Calculated properties

According to DFT-LDA, MgPtPdGe in Pmmm has a volume of 15 Å³ per atom.